Simulation summary

Crystal	Case	Functional	Remark	Result
N₂H₄* + Cl* → NH₂NH* + HCl* over Mo(110) at an Cl precoverage of 5.3 per nm²	periodic surface cell of 1.12 square nanometres	rev-vdW-DF2	not checked against measurements; the layer rearranges into a higher form than its reference, and a lower one may exist; an adsorbed state may be short-lived	ΔE_rxn (species adsorbed separately) 0.88 eV
OH-terminated disordered RuO₂ layer on Ru(0001) at 3.8 OH/nm², modelling native ruthenium oxide	reaction O-H* + Hf(NMe2)4 → O-Hf(NMe2)3* + HNMe2 (Hf(NMe2)4 = tetrakis(dimethylamido)hafnium) at a full inhibitor layer of (dimethylamino)trimethylsilane (bound by SiMe3(NMe2) + H* → SiC3H9* + C2H7N; 2.5 per nm²), 1.57 nm² periodic slab model	rev-vdW-DF2//r²SCAN+rVV10	not checked against measurements; a surface atom is drawn up, over an unknown barrier; its electronic state is in doubt; one patch of a glass that a learned potential made	final-state energy with products adsorbed, relative to reactants at infinite separation -0.58 eV
amorphous WO₃ surface bearing 4.1 OH groups per square nanometer, a model of the native oxide on W metal	reaction O-H* + Ru(PhEt)(Et-chd) → O-Ru(PhEt)(Et-chd·H)* (Ru(PhEt)(Et-chd) = (1-ethyl-1,4-cyclohexadiene)(ethylbenzene)ruthenium), 1.46 nm² periodic slab model	HSE06-D3(BJ)//r²SCAN+rVV10	not checked against measurements; its electronic state is in doubt; one patch of a glass that a learned potential made	final-state energy with products adsorbed, relative to reactants at infinite separation -1.65 eV
decomposition Al(CH₃)₂ClI* → Al(CH₃)₂Cl* + I* over Al-terminated γ-TiAl(110)	-	optB88-vdW//rev-vdW-DF2	this method puts whole depositions too far uphill	ΔE_rxn (species adsorbed separately) -0.06 eV
step in which adsorbed WBr₅ and adsorbed Si react to give adsorbed WBr₄ and adsorbed SiBr on W(110)	-	r²SCAN+rVV10//rev-vdW-DF2	this method puts whole depositions too far uphill	ΔE_rxn (species adsorbed separately) -0.28 eV
CH₂CHCHC* → CHCHCHC* + H* on the Si-terminated tetragonal WSi₂(112) surface	-	optB88-vdW//rev-vdW-DF2	not checked against measurements; the surface itself rearranges	ΔE_rxn (species adsorbed separately) 0.27 eV
C–N bond scission in CN* to give C* + N* on Ru(0001) at a precoverage of 5.9 N nm⁻²	periodic surface cell of 1.02 square nanometres	optB88-vdW//rev-vdW-DF2	not checked against measurements	ΔE_rxn (species adsorbed separately) 0.59 eV
non-crystalline SiO₂ with 4.1 surface OH groups per square nanometer	reaction O-H* + HfCl4 → O-HfCl3* + HCl at a full inhibitor layer of trimethoxy(propyl)silane (bound by Si(nPr)(OMe)3 + H* → SiC5H13O2* + CH4O; 2.8 per nm²), 1.45 nm² periodic slab model	optB88-vdW//r²SCAN+rVV10	not checked against measurements; one patch of a glass that a learned potential made; the separated products may be too high; the slab has a lower form	reaction energy from the separated reactants to the separated products 0.61 eV
the reaction Ta(N(CH3)2)2(NH)* → Ta(HN(CH3)2)(N(CH3)2)N* on N-terminated ε-TaN(10-11)	-	rev-vdW-DF2	this method puts whole depositions too far uphill	ΔE_rxn (species adsorbed separately) 0.51 eV
hydroxylated m-ZrO₂(-111) with 4.5 bridging OH/nm²	reaction [C4H8O]H* + Ru(EtCp)2 → [C4H8O]Ru(EtCp)* + EtCpH (Ru(EtCp)2 = bis(ethylcyclopentadienyl)ruthenium) at a full inhibitor layer of butanal (bound by butanal + H* → C4H9O*; 3.0 per nm²), less one molecule per cell,, 1.33 nm² periodic slab model	optB88-vdW//r²SCAN+rVV10	not checked against measurements; the separated products may be too high	reaction energy from the separated reactants to the separated products 1.61 eV
the reaction CH3CH(CH)CH3* → CH3CH(C)CH3* + H* on Al/Co-terminated CoAl(110)	-	r²SCAN+rVV10//rev-vdW-DF2	not checked against measurements; the slab's lower magnetic state isn't used	ΔE_rxn (species adsorbed separately) -0.76 eV
breakdown of CH₃NC(CH₃)(O)NCH₃ already adsorbed on rhodium (111) into CH₃NC(CH₃)O* and CH₃N*	-	r²SCAN+rVV10//rev-vdW-DF2	not checked against measurements; the slab's lower magnetic state isn't used	ΔE_rxn (species adsorbed separately) -1.69 eV
loss of one H atom from adsorbed Ir(CH₂CHCH₂)₂ to the Ir(211) surface, leaving Ir(CH₂CHCH₂)(CH₂CCH₂)* and H*	-	RPBE//rev-vdW-DF2	this method puts whole depositions too far uphill	ΔE_rxn (species adsorbed separately) -0.34 eV
the reaction CH3NC* + O* → CH2NC* + OH* on Cu(111)	-	rev-vdW-DF2	not checked against measurements	ΔE_rxn (species adsorbed separately) 0.24 eV
non-crystalline SiOCN with 11 atom % H (represented by Si₄₀O₄₀N₁₈C₁₀H₁₄)	reaction Si-O + H2O → Si-OH + H-O of one molecule with one Si-O bond, lowest among the bonds of this kind examined	rev-vdW-DF2 on r²SCAN+rVV10 geometries	the same calculation in r2SCAN+rVV10 missed its lab check on reaction energies; the glass is a bond-switching model	ΔE_r with respect to the isolated gas molecule and the empty glass host (exothermic if < 0) -0.85 eV
non-crystalline HfO₂ with 6.7 surface OH groups per square nanometer	reaction O-H* + HfCp2Me2 → O-Hf(C5H5)2Me* + CH4 (HfCp2Me2 = bis(cyclopentadienyl)dimethylhafnium), 1.19 nm² periodic slab model	optB88-vdW//r²SCAN+rVV10	not checked against measurements; one patch of a glass that a learned potential made	final-state energy with products adsorbed, relative to reactants at infinite separation -2.78 eV; reaction energy from the separated reactants to the separated products -2.41 eV; energy cost of desorbing the volatile by-product 0.37 eV
elementary step *RuCl → *Ru + *Cl on the Al-terminated (100) surface of RuAl	-	RPBE//rev-vdW-DF2	this method puts whole depositions too far uphill	ΔE_rxn (species adsorbed separately) 0.06 eV
Cu2O(100) with 5.6 bridging OH per nm² (a model of copper's native oxide)	reaction BuPO3H2 → O2P(OH)Bu* + H* (by O-H scission; BuPO3H2 = butylphosphonic acid), 1.43 nm² cell	HSE06-D3(BJ)//r²SCAN+rVV10	not checked against measurements	final-state energy with products adsorbed, relative to reactants at infinite separation -1.50 eV
the reaction CH3O* → HCHO* + H* on Ni/Si-terminated NiSi(111)	-	rev-vdW-DF2	not checked against measurements	ΔE_rxn (species adsorbed separately) -0.13 eV
CNH dissociation into NH and atomic C on the Al-terminated (001) surface of θ-CuAl₂	-	rev-vdW-DF2	not checked against measurements	ΔE_rxn (species adsorbed separately) -1.27 eV
Pt(111) with a terrace F density of 3.7 per nm²	etch step *PtF + *F → PtF2(g) (the Pt is an adatom, and takes F from the terrace), in-plane supercell area: 1.07 nm2	RPBE//r²SCAN+rVV10	not checked against measurements; its electronic state is in doubt; the open-shell product is less sure	reaction energy to the separated products 1.32 eV; energy cost of releasing the gaseous product from its lowest adsorbed form found 1.36 eV
Co(CO)₃(NO)(a) → Co(CO)₃(a) + NO(a) at the Si-terminated CoSi₂(111) surface	-	rev-vdW-DF2	this method puts whole depositions too far uphill	ΔE_rxn (species adsorbed separately) -1.33 eV
non-crystalline Ta₂O₅ with 4.7 surface OH groups per square nanometer	reaction O-H* + Ru(EtCp)2 → O-Ru(EtCp)* + EtCpH (Ru(EtCp)2 = bis(ethylcyclopentadienyl)ruthenium) at a full inhibitor layer of trimethoxy(propyl)silane (bound by Si(nPr)(OMe)3 + H* → SiC5H13O2* + CH4O; 1.6 per nm²), 1.27 nm² periodic slab model	HSE06-D3(BJ)//r²SCAN+rVV10	not checked against measurements; one patch of a glass that a learned potential made; the slab has a lower form	final-state energy with products adsorbed, relative to reactants at infinite separation 0.91 eV
reaction CoO(Cp)* → CoO* + (Cp)* on Co(0001)	-	r²SCAN+rVV10//rev-vdW-DF2	this method puts whole depositions too far uphill	ΔE_rxn (species adsorbed separately) 0.18 eV